Calculated properties

Q: What does HISS give for a regular Si atom (as a self-trapping site) near the interface of amorphous HfO2 on amorphous SiO2 (2.2 Å into the amorphous SiO2 from interface 1, at a site bonded to 4 O, Fermi level at the VBM of amorphous HfO2) (remark: one site in one model; not checked against measurements)?
A: The E_form in charge state q = 0, referenced to the as-built neutral configuration is 0.00 eV, the E_form in charge state q = -1, referenced to the as-built neutral configuration is 6.53 eV and the E_form in charge state q = -2, referenced to the as-built neutral configuration is 12.67 eV.